Simulation summary

compound & system & functional & remark & result \\
\hline
the reaction CH2NH2* → CH2NH* + H* on Al/Ir-terminated IrAl(110) & - & rev-vdW-DF2 & - & N-H separation at the saddle point for the dissociating bond 1.58 Å; absolute value of the transition-state imaginary frequency, frozen slab 714 1/cm; total net Bader charge of the adsorbed species in the TS geometry -0.68 e; ΔZPE‡ (forward) -0.24 eV \\
amorphous phase of In-Ga-Zn-O with 1:3:6 cation stoichiometry & In atom (bonded to 5 O; 3.62 Å from the defect) at an O vacancy holding one H (charge +1; as H on metal; the missing O was bonded to 2 In, 1 Ga and 1 Zn; nearest metals In at 1.8 Å, Zn at 2.2 Å, Ga at 2.2 Å, In at 2.5 Å and Zn at 3.4 Å) & LAK on r²SCAN geometries & such values missed their lab check, which had only other elements; a learned potential made the glass; includes a lasting rearrangement of the glass & ¹¹⁵In quadrupolar coupling constant C_Q 261 MHz \\
substitutional Ru on the Ti site in amorphous Ti38B25N37 & averaged over the different sites & RPBE on r²SCAN geometries & not checked against measurements; a learned potential made the glass; the electronic state varies in some hops; some hops differ from the host atom's; sites were chosen for an easy hop of the host's atom & difference in vacancy-mediated diffusion activation energy from Ti self-diffusion, taken as barrier difference less vacancy binding energy 0.78 eV \\
otherwise hydrogen-terminated Si(110) surface & reaction SiCl4(g) → SiCl3* + Cl* (dissociative adsorption) at two top atoms that surface each other across a trough (bare Si and bare Si), 1.25 nm² surface cell & HSE06-D3(BJ)//r²SCAN+rVV10 & not checked against measurements & precursor-state adsorption energy before reaction (negative = bound) -0.47 eV; reaction energy from separated reactants to product -2.48 eV \\